1. inverse trirutile WV2O6(100) surface, thickness t = 7.0 Å: r2SCAN (remark: doubtful: the run may have ended in a false, metastable or unconverged electronic or spin state) near-Fermi-level density of states (DOS, window half-width ≈ 0.2 eV) 0.213 states/eV per atom, spin polarisation near the Fermi level 99.72 %, largest single-site spin moment (m_max) 1.636 μB
2. AuGaTe2 (space group Ibam, #72), nanosheet, 2-layer slab: HSE06+D3(BJ) conduction band minimum below the vacuum level 4.33 eV